First-principles data

Q: What does SCAN give for Sr2Ir3O9 [Cmcm]?
A: The maximum local moment m_max is 0.67 μ_B, the magnetic polarization J is 0.00 T and the E(lowest non-FM order) − E(FM) is -34 meV per magnetic atom.

Task: estimate the r²SCAN result for tetragonal Ta2CoIr3 [#109].
Answer: maximum local moment m_max 1.12 μ_B, magnetic polarization J 0.00 T, abs(P(E_F)) 0.00 % and E(lowest non-FM order) − E(FM) -33 meV per magnetic atom

Task: estimate the r²SCAN result for tetragonal Mg2RuRh [#139].
Answer: maximum local moment m_max 0.94 μ_B, magnetic polarization J 0.23 T, abs(P(E_F)) 46 % and E(lowest non-FM order) − E(FM) 7 meV per magnetic atom

Task: estimate the r²SCAN result for Fe3Ni3In2N2 [R-3m].
Answer: maximum local moment m_max 2.38 μ_B, magnetic polarization J 0.21 T, abs(P(E_F)) 35 % and E(lowest non-FM order) − E(FM) -7 meV per magnetic atom

Q: What does r2SCAN+rVV10 give for K3Mn2H2F5 [Immm]?
A: The maximum local moment m_max is 3.85 μ_B, the magnetic polarization J is 0.00 T and the E(lowest non-FM order) − E(FM) is -63 meV per magnetic atom.

Task: estimate the r2SCAN+rVV10 result for hexagonal Ru2ZnSn [#194].
Answer: maximum local moment m_max 1.02 μ_B, magnetic polarization J 0.38 T, abs(P(E_F)) 2 % and E(lowest non-FM order) − E(FM) 18 meV per magnetic atom

Task: estimate the r2SCAN+U result for monoclinic LiMg4AlV4O10 [#11].
Answer: maximum local moment m_max 2.17 μ_B, magnetic polarization J 0.00 T and E(lowest non-FM order) − E(FM) -220 meV per magnetic atom

Task: estimate the r2SCAN+U result for monoclinic NiMnO3 [#12].
Answer: maximum local moment m_max 2.69 μ_B, magnetic polarization J 0.68 T and E(lowest non-FM order) − E(FM) -30 meV per magnetic atom
Experiment gives NiMnO3 (R-3) an ordered moment of 2.2 μB (for Mn, neutron diffraction). Experiment gives NiMnO3 (ilmenite, R-3) a saturation magnetisation of 0.126 T (298 K).

Task: estimate the r²SCAN result for tetragonal TiCo5 [#123].
Answer: maximum local moment m_max 2.05 μ_B, magnetic polarization J 1.14 T, abs(P(E_F)) 78 % and E(lowest non-FM order) − E(FM) 81 meV per magnetic atom

Task: estimate the r²SCAN result for orthorhombic Ni8Cu [#71].
Answer: maximum local moment m_max 0.79 μ_B, magnetic polarization J 0.69 T, abs(P(E_F)) 74 % and E(lowest non-FM order) − E(FM) 56 meV per magnetic atom

Q: What does r2SCAN+U give for monoclinic CsLiNi12Ta2O18 [#12]?
A: The maximum local moment m_max is 1.66 μ_B, the magnetic polarization J is 0.00 T and the E(lowest non-FM order) − E(FM) is -68 meV per magnetic atom.

Q: What does r²SCAN give for orthorhombic CoIn2 [#70] (remark: the magnetic order is undecided)?
A: The maximum local moment m_max is 1.52 μ_B, the magnetic polarization J is 0.00 T, the abs(P(E_F)) is 0.00 % and the E(lowest non-FM order) − E(FM) is -9 meV per magnetic atom.